DFT (LDA) predicts that Ti3Ir2In3 (space group P-62m) has a volume of 16.9 Å³ per atom.
MACE-MPA-0 (machine-learned potential) predicts that RbP3 (space group I4/mcm, #140) (remark: doubtful: it relaxed to a cell whose proportions differ from the given one's by over 8%) has a volume of 32.1 Å³ per atom.